Computed values

crystal & space group & case & method & result & measured \\
\hline
monoclinic In2Al2SbPAs2 & Pm, no. 6 & - & r2SCAN & mean electron effective mass 0.11 m_e & - \\
trigonal In3AlGa2P3As3(10-10) & P31m, no. 157 & slab thickness = 12.3 Å & r2SCAN & electron affinity 3.81 eV & - \\
tetragonal Fe4Mn3Pt & P4/mmm, no. 123 & - & PBE & density of states within about 0.4 eV of the Fermi level 1.304 states/eV per atom; spin polarisation near the Fermi level 19.04 %; largest spin moment on one atom 2.260 μB & - \\
Se & Pbam & (110) surface, 14.5 Å film & PBEsol & work function 4.94 eV & Se (phase not stated): work function 5.9 eV (clean surface in vacuum) \\